Simulation summary

1. Br6GdSb [R3]: r2SCAN+rVV10 ¹²¹Sb quadrupole coupling constant 0.17 mm/s
2. Rb2LiSbCl6 [Fm-3m]: r2SCAN+rVV10 ¹²¹Sb quadrupole coupling constant 0.00 mm/s